Simulation summary

EAM (force field) gives NiCuAl2 [R3m] (remark: doubtful: it relaxed to a cell whose proportions differ from the given one's by over 8%) an isotropic shear modulus μ (Hill approximation) of 29.87 GPa, a VRH-averaged elastic modulus E of 79.80 GPa, a second-order elastic constant C<sub>11</sub> of 120.4 GPa, a second-order elastic constant C<sub>12</sub> of 57.90 GPa, a second-order elastic constant C<sub>13</sub> of 56.15 GPa and a second-order elastic constant C<sub>33</sub> of 150.1 GPa.